DFT results

The reaction P=O + H2 → P(H)-OH of one molecule with one P=O bond in borophosphosilicate glass with three B and two P to 14 Si (modelled as Si28B6P4O75) (at one 1.46 Å bond picked as typical, with the attacked P bonded to 4 O, and the double bond's O to 1 P, before the molecule comes) was studied in r2SCAN+rVV10 (remark: the glass is a bond-switching model), where its net Bader charge of the phosphorus atom under attack equals 3.76 e and its Bader charge of the double-bond O equals -1.46 e.